DFT results

1. β1-PdZn: r2SCAN meta-GGA (remark: not checked against measurements) contribution of open sheets to the total Fermi surface area 52 %, contribution of closed hole sheets to the total Fermi surface area 46 %, closed electron pocket share of the Fermi surface area 2 %
2. half-Heusler MgNiSb: r2SCAN meta-GGA (remark: not checked against measurements) contribution of open sheets to the total Fermi surface area 90 %, contribution of closed hole sheets to the total Fermi surface area 10 %
3. Mo2Zr Laves phase: r2SCAN meta-GGA (remark: not checked against measurements) contribution of open sheets to the total Fermi surface area 56 %, contribution of closed hole sheets to the total Fermi surface area 44 %
4. tetragonal C2Y (space group I4/mmm): r2SCAN meta-GGA (remark: not checked against measurements) contribution of open sheets to the total Fermi surface area 76 %, closed electron pocket share of the Fermi surface area 24 %
5. Au2Be (space group I4/mmm): r2SCAN meta-GGA (remark: not checked against measurements) contribution of open sheets to the total Fermi surface area 83 %, closed electron pocket share of the Fermi surface area 16 %
6. CrB-type BV (space group Cmcm): r2SCAN meta-GGA (remark: not checked against measurements) contribution of open sheets to the total Fermi surface area 100 %
7. B2 BeRh: r2SCAN meta-GGA (remark: not checked against measurements) contribution of closed hole sheets to the total Fermi surface area 99 %
8. NTa2 (space group P-3m1): r2SCAN meta-GGA (remark: not checked against measurements) contribution of open sheets to the total Fermi surface area 89 %, closed electron pocket share of the Fermi surface area 11 %
9. Ru2Si2Y (space group I4/mmm): r2SCAN meta-GGA (remark: not checked against measurements) contribution of closed hole sheets to the total Fermi surface area 78 %, contribution of open sheets to the total Fermi surface area 22 %
10. Cu2HfIn (space group Fm-3m): r2SCAN meta-GGA (remark: not checked against measurements) contribution of open sheets to the total Fermi surface area 100 %
11. A15 AlMo3: r2SCAN meta-GGA (remark: not checked against measurements) contribution of open sheets to the total Fermi surface area 82 %, closed electron pocket share of the Fermi surface area 18 %
12. LiPt7 (space group Fm-3m): r2SCAN meta-GGA (remark: not checked against measurements) contribution of open sheets to the total Fermi surface area 93 %, contribution of closed hole sheets to the total Fermi surface area 7 %